DFT results

PBEsol run on ZrCoZnIn (F-43m), neutral C interstitial, 32-atom cell finished: D(E) averaged from about 0.4 eV below to about 0.4 eV above EF = 0.471 states/eV per atom, near-EF spin polarization = -2.21 %, net spin magnetization integrated over the cell = 0.187 μ_B, max. atomic spin moment ms = 0.228 μ_B
rev-vdW-DF2 run on Hf5Si4 (P63/mcm) finished: D(E) averaged from about 0.4 eV below to about 0.4 eV above EF = 0.444 states/eV per atom
PBEsol run on ordered CdSn0.5Ge0.5P2 (I-4, No. 82), (100) facet, film 5.8 angstroms in thickness finished: surface energy = 0.62 J m⁻²
r2SCAN run on LaPd5Ag2 (I4/mmm, No. 139), (100) facet, film 4.2 angstroms in thickness finished: mean NN distance = 2.746 Å, vertical distance between the film's topmost and bottommost nuclei = 3.005 Å, shortest nearest-neighbor distance = 2.727 Å
r2SCAN run on rock-salt PbTe (Fm-3m, No. 225), Re dopant on a Pb site, 6.25% Re-doped finished: computed energy of the lowest unoccupied state relative to the highest occupied state = 0.025 eV
r2SCAN run on NiSi2 (Fm-3m), Ir substituting for Si, 1 in 16 finished: lattice parameter a = 5.392 Å, mean dopant–neighbour distance over the 4 closest atoms = 2.489 Å, ΔV/V (per-atom volumes) = 0.167 %
HSE06 run on CaRu2Ga3 (Cmcm), (110) surface, 18.1 Å film finished: D(E) averaged from about 0.2 eV below to about 0.2 eV above EF = 0.447 states/eV per atom
PBEsol run on SnSiGe2 (P3m1), neutral Ge-on-Si antisite (next to 1 Ge and 3 Sn), 32-atom cell finished: D(E) averaged from about 0.4 eV below to about 0.4 eV above EF = 0.108 states/eV per atom
PBEsol run on HoAu2 (I4/mmm, No. 139), (100) facet, film 3.7 angstroms in thickness finished: surface energy = 1.31 J m⁻²
HISS+SOC run on ScBiS3 (P21/m), (100) surface, 12.2 Å film finished: computed Eg (direct) = 1.536 eV
AM05 run on Hf3Fe2In (P4/mmm, No. 123), neutral Hf self-interstitial, supercell size: 24 atoms (remark: doubtful) finished: net spin magnetization integrated over the cell = 0.044 μ_B, max. atomic spin moment ms = 0.026 μ_B
HSE06 run on V2Al3, (100) thin film, film thickness ~9 Å, {310}-oriented with respect to the parent cubic axes finished: D(E) averaged from about 0.2 eV below to about 0.2 eV above EF = 0.478 states/eV per atom
r2SCAN+SOC run on Y8As3Te4S (R-3m), neutral S-on-Te antisite (site 1 of 2), 32-atom cell, from the pure elements (remark: doubtful: it includes the strain energy of another functional's geometry) finished: defect formation energy = -0.78 eV
HSE06 run on CoPt5Ni4 (P4/mmm, No. 123) finished: net spin moment = 0.84 μB per atom
WC run on ScZrTaO6 (P42nm), (100) surface, 9.6 Å film finished: ionization energy = 7.41 eV
PBEsol run on zinc-blende AlP, Se dopant on an Al site, 1-in-27 replacement (remark: doubtful) finished: net spin magnetization integrated over the cell = 0.238 μ_B, max. atomic spin moment ms = 0.033 μ_B